DFT results

DFT-r2SCAN predicts that GeSc2Se2Te2 in I-4m2 has a volume of 26.2 Å³/atom.